At the one-shot HSE06 on r2SCAN+rVV10 orbitals and geometries level, a vacuum-separated HfO2 (011) slab containing 8 cation planes and constructed from the non-centrosymmetric orthorhombic structure (space group Pca2_1) (polar axis c, with 1 × (O replaced by 2 F) on each face per 37 Å² cell) (remark: this method missed its lab check; it may have no barrier to the lower form; only metastable; the k-mesh can miss a band edge) shows a bulk-referenced ionization potential of the positively polarized surface of 8.29 eV and a bulk-based ionization potential (IP) of the negative polar face of 9.61 eV.

According to HSE06 on r2SCAN+rVV10 geometries, a vacuum-separated ZrO2 (001) slab containing 6 cation planes and constructed from the non-centrosymmetric orthorhombic structure (space group Pca2_1) (polar axis c, with 4 H2O taken up on each face and 1 × (H⁺ taken off on the positive face and H⁺ added on the negative face) per 27 Å² cell) (remark: not checked against measurements; some molecules are loosely bound and turn easily; sensitive to the arrangement of H; the k-mesh can miss a band edge) has an ionisation potential at the positive polar surface of 7.36 eV, an E_vac − E_VBM at the negative polar surface of 7.48 eV, an E_ea (positively polarised face) of 1.85 eV, an EA of the negatively polarized surface of 1.96 eV and a theoretical energy gap (counting any surface states) of 5.5 eV.

At the r2SCAN+rVV10 level, a vacuum-separated Hf0.5Zr0.5O2 (100) slab containing 6 cation planes and constructed from the non-centrosymmetric orthorhombic structure (space group Pca2_1) (polar axis c, Hf and Zr in alternate planes, with 2 NH3 taken up on each face per 26 Å² cell) (remark: not checked against measurements; sensitive to the arrangement of H; the k-mesh can miss a band edge) shows an ionisation potential at the positive polar surface of 3.59 eV and an E_vac − E_VBM at the negative polar surface of 4.31 eV.